Simulation summary

When Ag3 Cs1 K2 Sb2 [#166] is calculated with r²SCAN+rVV10, the shear elastic modulus is 13.1 GPa, the E is 33.2 GPa, the negative ratio of transverse to axial strain is 0.26, the density ρ is 5.09 g cm⁻³, the incompressibility K is 23.5 GPa and the universal anisotropy index A^U is 0.63. When Ba1 Pd2 Zn5 [#71] is calculated with r2SCAN meta-GGA, the shear elastic modulus is 18.6 GPa, the E is 49.4 GPa, the negative ratio of transverse to axial strain is 0.33, the density ρ is 7.25 g cm⁻³, the incompressibility K is 46.9 GPa and the universal anisotropy index A^U is 0.38. When double perovskite NaBa2ReO6 is calculated with r2SCAN meta-GGA, the shear elastic modulus is 53.5 GPa, the E is 135 GPa, the negative ratio of transverse to axial strain is 0.26, the density ρ is 6.74 g cm⁻³, the incompressibility K is 93.8 GPa and the universal anisotropy index A^U is 0.02. We ran r2SCAN meta-GGA on Cr4 Nb1 W1 [#216] and found that its shear elastic modulus is 74.3 GPa, its E is 204 GPa, its negative ratio of transverse to axial strain is 0.37, its density ρ is 10.1 g cm⁻³, its incompressibility K is 266 GPa and its universal anisotropy index A^U is 0.49. When WFe2 Laves phase is calculated with r2SCAN meta-GGA, the shear elastic modulus is 120 GPa, the E is 306 GPa, the negative ratio of transverse to axial strain is 0.28, the density ρ is 12.7 g cm⁻³, the incompressibility K is 229 GPa and the universal anisotropy index A^U is 0.04. When In2 La6 Y1 [#12] is calculated with r2SCAN meta-GGA, the shear elastic modulus is 18.7 GPa, the E is 47.4 GPa, the negative ratio of transverse to axial strain is 0.27, the density ρ is 6.43 g cm⁻³, the incompressibility K is 34.0 GPa and the universal anisotropy index A^U is 0.67. When C1 Nb4 Zn2 [#227] is calculated with r2SCAN meta-GGA, the shear elastic modulus is 90.0 GPa, the E is 235 GPa, the negative ratio of transverse to axial strain is 0.30, the density ρ is 8.17 g cm⁻³, the incompressibility K is 198 GPa and the universal anisotropy index A^U is 0.16. When B4 Ca1 Ni4 [#86] is calculated with r2SCAN meta-GGA, the shear elastic modulus is 80.4 GPa, the E is 211 GPa, the negative ratio of transverse to axial strain is 0.31, the density ρ is 5.65 g cm⁻³, the incompressibility K is 185 GPa and the universal anisotropy index A^U is 0.29. When Cr1 Fe4 Rh1 [#216] is calculated with r2SCAN meta-GGA, the shear elastic modulus is 90.3 GPa, the E is 228 GPa, the negative ratio of transverse to axial strain is 0.26, the density ρ is 8.23 g cm⁻³, the incompressibility K is 162 GPa and the universal anisotropy index A^U is 0.41. We ran r²SCAN+rVV10 on Ba1 S8 Zr4 [#166] and found that its shear elastic modulus is 27.2 GPa, its E is 67.3 GPa, its negative ratio of transverse to axial strain is 0.24, its density ρ is 3.64 g cm⁻³, its incompressibility K is 39.6 GPa and its universal anisotropy index A^U is 1.7. We ran r2SCAN meta-GGA on MnPd6Cu [Fm-3m] and found that its shear elastic modulus is 50.2 GPa, its E is 137 GPa, its negative ratio of transverse to axial strain is 0.36, its density ρ is 10.8 g cm⁻³, its incompressibility K is 169 GPa and its universal anisotropy index A^U is 1.3. When Ge1 P1 Sb1 [#6] is calculated with r²SCAN+rVV10, the shear elastic modulus is 26.7 GPa, the E is 64.7 GPa, the negative ratio of transverse to axial strain is 0.21, the density ρ is 4.90 g cm⁻³, the incompressibility K is 35.2 GPa and the universal anisotropy index A^U is 0.77. We ran r2SCAN meta-GGA on ordered Hg0.5Cd0.5Se2C2N2 [#82] and found that its shear elastic modulus is 3.5 GPa, its E is 9.2 GPa, its negative ratio of transverse to axial strain is 0.31, its density ρ is 3.79 g cm⁻³, its incompressibility K is 6.1 GPa and its universal anisotropy index A^U is 2.6. When Rh5 Ta3 [#65] is calculated with r2SCAN meta-GGA, the shear elastic modulus is 96.6 GPa, the E is 258 GPa, the negative ratio of transverse to axial strain is 0.33, the density ρ is 14.4 g cm⁻³, the incompressibility K is 259 GPa and the universal anisotropy index A^U is 0.49. We ran r2SCAN meta-GGA on Nb1 Pt1 Rh2 [#123] and found that its shear elastic modulus is 142 GPa, its E is 365 GPa, its negative ratio of transverse to axial strain is 0.28, its density ρ is 13.8 g cm⁻³, its incompressibility K is 276 GPa and its universal anisotropy index A^U is 0.24. We ran r2SCAN meta-GGA on O6 Rh1 Sr2 Zn1 [#87] and found that its shear elastic modulus is 38.8 GPa, its E is 107 GPa, its negative ratio of transverse to axial strain is 0.38, its density ρ is 5.97 g cm⁻³, its incompressibility K is 146 GPa and its universal anisotropy index A^U is 1.1. We ran r2SCAN meta-GGA on C3 Cr2 La1 Y1 [#8] and found that its shear elastic modulus is 58.9 GPa, its E is 154 GPa, its negative ratio of transverse to axial strain is 0.31, its density ρ is 6.05 g cm⁻³, its incompressibility K is 132 GPa and its universal anisotropy index A^U is 0.91. We ran r2SCAN meta-GGA on NaNd2OsO6 [P21/c] and found that its shear elastic modulus is 59.8 GPa, its E is 155 GPa, its negative ratio of transverse to axial strain is 0.29, its density ρ is 7.62 g cm⁻³, its incompressibility K is 125 GPa and its universal anisotropy index A^U is 0.20. When Fe2 In1 O6 Sn1 [#1] is calculated with r²SCAN+U, the shear elastic modulus is 68.0 GPa, the E is 182 GPa, the negative ratio of transverse to axial strain is 0.34, the density ρ is 6.37 g cm⁻³, the incompressibility K is 182 GPa and the universal anisotropy index A^U is 0.18. When Sc2CrSbO8 [Cmmm] is calculated with r²SCAN+U, the shear elastic modulus is 98.3 GPa, the E is 253 GPa, the negative ratio of transverse to axial strain is 0.29, the density ρ is 4.82 g cm⁻³, the incompressibility K is 197 GPa and the universal anisotropy index A^U is 1.8. When Sc6NiAl2 [P-62m] is calculated with r2SCAN meta-GGA, the shear elastic modulus is 41.2 GPa, the E is 104 GPa, the negative ratio of transverse to axial strain is 0.27, the density ρ is 3.36 g cm⁻³, the incompressibility K is 74.3 GPa and the universal anisotropy index A^U is 0.21. We ran r2SCAN meta-GGA on Mg4MnB10 [P6/mmm] and found that its shear elastic modulus is 128 GPa, its E is 304 GPa, its negative ratio of transverse to axial strain is 0.18, its density ρ is 3.12 g cm⁻³, its incompressibility K is 156 GPa and its universal anisotropy index A^U is 1.1. We ran r²SCAN+U on Co1 F6 Ni1 Sr1 [#163] and found that its shear elastic modulus is 27.2 GPa, its E is 73.1 GPa, its negative ratio of transverse to axial strain is 0.34, its density ρ is 4.17 g cm⁻³, its incompressibility K is 75.9 GPa and its universal anisotropy index A^U is 1.2. When C6H6MnO6S [#62] is calculated with r²SCAN+rVV10, the shear elastic modulus is 11.0 GPa, the E is 29.2 GPa, the negative ratio of transverse to axial strain is 0.33, the density ρ is 2.00 g cm⁻³, the incompressibility K is 23.5 GPa and the universal anisotropy index A^U is 3.2.